Simulation summary

At the r²SCAN with the gap of HSE06, with independent particles level, LiBaGaP₂ in I-4m2, No. 119 shows an imaginary refractive index k of the film at 248 nm of 2.22 and a thin-film refractive index (n) at λ = 248 nm of 2.68.